MoF₆* → MoF₅* + F* on Mo(110) | RPBE//rev-vdW-DF2 (remark: an adsorbed state has a lower form, perhaps behind a barrier; the saddle is mainly another motion than the bond's breaking) | activation barrier from the adsorbed reactant 0.30 eV
gaseous CoHF2⁻, quartet, anion of: difluorohydridocobalt | ωB97X-D3(BJ) | zero-point energy 0.209 eV
gas-phase reaction NiBr2 + SiH4 → NiHBr + SiH3Br | PBE0-D3(BJ) | magnitude of the transition state's imaginary frequency 108 cm-1 | Si-H distance in the transition state (breaking bond) 1.767 Å | Ni-Br distance in the transition state (breaking bond) 2.366 Å | Ni-H distance in the transition state (forming bond) 1.578 Å | Br-Si distance in the transition state (forming bond) 2.482 Å
rutile GeO₂ (space group No. 136), migration of the Si_Ge–V_Ge pair, path: the lowest for long-range travel along one line, charge -4 | HSE06 (remark: a rival form or path lies close; not checked against measurements) | migration volume (positive if pressure raises the barrier) 6.4 Å³ | slope of the migration barrier with tensile biaxial strain in the (001) plane -175 meV/% | slope of the migration barrier with tensile strain under uniaxial stress along [100] -48 meV/%
sapphire (Al₂O₃), fluorine at the oxygen position (F_O), charge 0, spin 1/2, about C2 symmetry, nucleus: O with 4 Al at 1.87 to 1.99 Å, 1.89 Å from the atom with the most spin, mean of 2 alike | HSE06 (remark: this charge is never the stable one) | net p spin on the atom (in its PAW sphere) 0.010 electrons
H₂ on hydroxylated wurtzite-phase ZnO(0001) carrying 5.6 μ-OH groups per nm², coverage 0.92 per nm², intact | r²SCAN+rVV10 (remark: the slab has an unscreened polarization field) | net Bader charge on the adsorbate -0.01 e | vacuum level shift on adsorption 0.00 eV
monoclinic (P21/c) HfO2 with Nb on 3.12% of the cation sites and N on 1.56% of the anion sites, stress-free, one quasi-random Hf31NbO63N cell | HSE06 on r²SCAN+rVV10 geometries (remark: not checked against measurements) | energy relative to the polar Pca21 phase -73.1 meV per formula unit
Pt2Al (space group Pmma), r2SCAN structure, axes b < c < a | r²SCAN+SOC | mean Fermi velocity 2.86 ×10⁵ m/s
gaseous CrO(NH2)2, name: diamidooxochromium | ωB97M-V//ωB97X-D3(BJ) (remark: not checked against measurements) | adiabatic ionization energy 8.20 eV
transition state of the gas-phase reaction Ru(chd)(CO)2 + Si(OH)(CH3)(OSiH3)2 → RuH(OSi(CH3)(OSiH3)2)(chd)(CO)2, singlet path; second reactant: a molecular model of a silanol beside a methyl; surface modeled: a low-k organosilicate; chd: 1,3-cyclohexadiene | ωB97X-D3(BJ) | magnitude of the imaginary frequency 1154 cm-1 | total Hirshfeld charge on the first reactant's atoms 0.33 e
two-atom system of uncharged I and Cs in free space, lowest electronic state found, spin-unrestricted | scalar-relativistic MP2 (remark: unlike r2SCAN's) | net number of unpaired spins (0.8 Å apart) 6 | net number of unpaired spins (1.6 Å apart) 0.00
O vacancy near the interface of a-HfO₂ on ML MoS₂, 3.1 Å into the amorphous HfO2 from interface 1, at a site bonded to 3 Hf | HISS (remark: one site in one model; shallow levels aren't counted; a lower structure may be missing) | stable charge across the gap of monolayer MoS2 2 e
AlHCp adsorbed on Al-terminated Al3Ta(110) | rev-vdW-DF2 (remark: this method missed its lab check) | formation energy (against Al(s), CH4(g) and H2(g)) 4.78 eV
O vacancy near the amorphous HfO₂/amorphous InGaZnO₄ interface, 4.4 Å into the amorphous HfO2 from interface 2, at a site bonded to 3 Hf | TASK (remark: one site in one model; shallow levels aren't counted; a lower structure may be missing) | stable charge across the gap of amorphous InGaZnO4 2 e
cubic Al (space group No. 225), in tension along [111], other stresses relaxed | r2SCAN (remark: past the first instability in r2SCAN) | distance between the Al-Al neighbours that the load stretches most (at 17.5% tensile strain) 3.135 Å | distance between the Al-Al neighbours that the load stretches most (at 20% tensile strain) 3.183 Å | distance between the Al-Al neighbours that the load stretches most (at 22.5% tensile strain) 3.232 Å | distance between the Al-Al neighbours that the load stretches most (at 25% tensile strain) 3.281 Å | distance between the Al-Al neighbours that the load stretches most (at 27.5% tensile strain) 3.330 Å | distance between the Al-Al neighbours that the load stretches most (at 30% tensile strain) 3.380 Å
Cu (space group Fm-3m), free-standing 1.24 nm thick (111) film, 6 atomic layers, with 9 N atoms/nm² adsorbed in an ordered layer on the top face | PBEsol on rescaled r²SCAN geometries (remark: not checked against measurements) | adsorption energy per N atom (against ½ N2, negative if bound, without zero-point energy) 1.76 eV
amorphous SiO2 with 4.1 OH per nm², tetrakis(dimethylamido)zirconium adsorbed on a full inhibitor layer of acetic acid (bound by AcOH + OH* → C2H3O2* + H2O; 3.4 per nm²), 1.45 nm² cell | transition-state theory on ωB97M-V//r²SCAN+rVV10 (remark: not checked against measurements; one patch of a glass that a learned potential made; the slab has a lower form; with estimated vibrations) | Arrhenius activation energy of molecular desorption (250 °C) 1.07 eV | log10 of the rate constant of molecular desorption in s⁻¹ (150 °C) 9.5 | log10 of the rate constant of molecular desorption in s⁻¹ (250 °C) 11.9
amorphous InGaZnO_x (In/Ga/Zn molar ratio 4/1/1), O atom (bonded to 2 In and 2 Zn; 2.63 Å from the defect) at an O vacancy holding two H (charge +2; as one H on metal and a hydroxyl; the missing O was bonded to 2 In, 1 Ga and 1 Zn; nearest metals In at 1.6 Å, Ga at 2.4 Å, In at 2.5 Å, Zn at 2.8 Å and In at 3.7 Å) | r2SCAN (remark: not checked against measurements; a learned potential made the glass; without the cell's charged background, about 0.2 eV higher per unit of positive charge; with the core hole its sign may differ) | initial-state O 1s binding-energy shift (relative to its element's mean in the defect-free film) 0.31 eV | initial-state O 1s binding-energy shift (relative to the same atom without the defect) 0.40 eV
Ba-doped antipolar orthorhombic Pbca HfO₂ with 3.12% Ba on the cation sites and 1.56% charge-compensating O vacancies on the O sites, clamped to the polar phase's (111) plane at -3% biaxial strain, in its own lowest orientation, one quasi-random Hf31BaO63 cell | r2SCAN (remark: not checked against measurements) | energy relative to the polar Pca21 film -36.6 meV per formula unit
gas-phase dissociative electron attachment e⁻ + AlMe(OH2) → Al(OH2) + CH3⁻ | r²SCAN-D4//ωB97X-D3(BJ) (remark: not checked against measurements; a structure keeps a stray imaginary mode) | thermochemical threshold energy at 0 K 2.91 eV
amorphous InGaZnO4 with 6.9 OH per nm², etch step *In + *OH + HF(g) + HF(g) → *In-F + HF(g) + H2O(g) (HF turning OH into H2O, with a second HF as the proton's relay, with its F going to In), 1.16 nm² cell | rev-vdW-DF2//r²SCAN+rVV10 (remark: not checked against measurements; a higher saddle may lie on the way; one patch of a glass that a learned potential made; the saddle covers only a later part of the step; the surface is metastable, as it has a lower form) | activation barrier (from the start of the path) 0.12 eV | transition-state energy (relative to the separated reactants) -1.73 eV | overall barrier (largest rise from any state to a later one, desorption included) 1.39 eV
the gas-phase dissociative ionization e⁻ + TeOF2 → TeOF + F⁺ + 2 e⁻ | B2GP-PLYP-D3(BJ)//ωB97X-D3(BJ) (remark: not checked against measurements) | thermochemical threshold energy at 0 K 21.44 eV
CH₃C(CH)CH₃* → CH₃C(C)CH₃* + H* on Ru(101̄5) | RPBE//rev-vdW-DF2 | activation barrier from the adsorbed reactant 0.32 eV
RuAl (110) surface, bare before adsorption, with 16.0 × 10¹⁴ Cl atoms/cm² adsorbed, 1.00 nm² cell | RPBE//r²SCAN+rVV10 (remark: a rebuilt layer, which a real surface needn't reach; r2SCAN+rVV10 missed its lab check on level shifts; r2SCAN+rVV10's magnetism here may be an artefact) | work function 7.14 eV | change in work function from the unmodified surface 2.56 eV